DFT results

According to r2SCAN ΔSCF, an Al-on-Si substitution paired with a Ti-on-Hf substitution (Al_Si–Ti_Hf) in tetragonal hafnium silicate (space group I41/amd) (charge -1, atom: Ti with 8 O at 1.89 to 2.29 Å, part of the defect) (remark: such values missed their lab check, which had only other elements) has a ΔE_B(Ti 2p) relative to Ti_Hf (q = 0) of -0.50 eV, an initial-state term of ΔE_B(Ti 2p) (reference: Ti on the Hf site, defect charge 0) of -0.60 eV and a final-state contribution to the Ti 2p core-level shift relative to Ti on the Hf site in charge state 0 of 0.10 eV.